Simulation summary

At the GW (G0W0@r2SCAN) level, Ag5HCl4 (I4/mmm) (on the lattice of Na5HCl4) shows a computed band gap of 1.71 eV.
At the HSE06+D3 level, C16H11N3 (P-1) shows a computed band gap of 2.57 eV.
At the r2SCAN-L level, LaRhSi$_{2}$ (Cmcm, No. 63) shows a computed band gap of 0.00 eV. Measurements on it find a band gap of 0 eV (oC16 (CeNiSi2 type), a metal, no gap).
At the LDA+SOC level, MnCu$_{2}$Ga (Fm$\bar{3}$m, No. 225) (started as Fm-3m) shows a computed band gap of 0.00 eV.